First-principles data

- InGaZnO$_4$ in non-crystalline form, reaction In-O + NH3 → In-NH2 + H-O of one molecule with one In-O bond, at one 2.27 Å bond picked for a low product, with the attacked In bonded to 5 O, and the leaving O to 1 Ga, 2 Zn and 1 In at angles of 90°, 95° and 118° to the bond: PBE0-D3(BJ) on r2SCAN+rVV10 geometries (remark: the same calculation in r2SCAN+rVV10 missed its lab check on reaction energies; a learned potential made the glass; other bonds change too; the search is unsure in glasses with a metal; the attacked bond doesn't fully break; includes a lasting rearrangement of the glass) reaction energy relative to the gas-phase molecule and the pristine glass (negative = exothermic) -0.15 eV
- acetylacetone (enol) adsorbed on hydroxylated α-Al2O3(0001), with 5.1 terminal OH and 5.1 bridging OH per nm², undissociated, 0.73 molecules/nm²: r2SCAN+rVV10 (remark: a bond of the surface opens) shortest bond from adsorbate O to surface Al 1.85 angstrom, minimum H···O distance of the O–H···O hydrogen bonds donated by the adsorbate 1.44 angstrom, largest change in C–C bond distance upon adsorption -0.016 angstrom, largest O-H bond length change upon adsorption 0.013 angstrom, largest C-O bond length change upon adsorption 0.011 angstrom
- clean W(110) surface, Cl atom (in Cl3Si; bonded to Si) of the adsorbed product of the step SiCl4 → SiCl3* + Cl*, at a coverage of 0.88/nm²: r2SCAN ΔSCF on r2SCAN+rVV10 geometries (remark: its lab check passed, but had no case like this; the product may have lower forms; a charge-transfer final state, so the main line may lie higher) Cl 2p3/2 BE (vs. E$_F$, one-point calibration to experiment) 199.05 eV
- amorphous InGaZnO_x (In/Ga/Zn molar ratio 2/3/1), Ga atom (with a share of the trapped electrons; neighbours O at 1.88, 1.91 and 1.95 Å; nearest metal In at 2.65 Å; 1.81 Å from the defect) at an O vacancy (charge 0; the missing O was bonded to 1 In and 2 Ga; nearest metals In at 1.3 Å, Ga at 1.8 Å, Ga at 2.4 Å, In at 3.3 Å and Zn at 3.5 Å): HSE06 on r2SCAN geometries (remark: such values missed their lab check; a learned potential made the glass) ⁷¹Ga quadrupolar coupling constant C_Q -20.5 MHz, quadrupolar asymmetry parameter η$_Q$ 0.26